| crystal | space group | system | method | result |
|---|---|---|---|---|
| tetragonal LaCuOS | #129 | O$_\text{S}$ defect | r2SCAN with HSE06 band edges | transition level (−2/0) above E$_v$ 1.84 eV; transition level (−2/0) below E$_c$ 1.05 eV |
| tetragonal BaMgO$_2$ | #129 | H$_\text{i}$ defect | r2SCAN with HSE06 band edges | transition level (−1/+1) above E$_v$ 3.10 eV; transition level (−1/+1) below E$_c$ 1.08 eV |
| stannite Cu$_2$CdSnTe$_4$ | - | H$_\text{i}$ defect | r2SCAN+rVV10 with HSE06 band edges | transition level (−1/+1) above E$_v$ 0.58 eV; transition level (−1/+1) below E$_c$ 0.13 eV |
| tetragonal MgCdSi$_2$P$_4$ | #82 | As$_\text{Si}$ defect, 2d position, fractional coordinates 0, 0.5, 0.75 | r2SCAN with HSE06 band edges | donor level (0/+1) above E$_v$ 1.61 eV; donor level (0/+1) below E$_c$ 0.50 eV; acceptor level (−1/0) above E$_v$ 1.99 eV; acceptor level (−1/0) below E$_c$ 0.12 eV |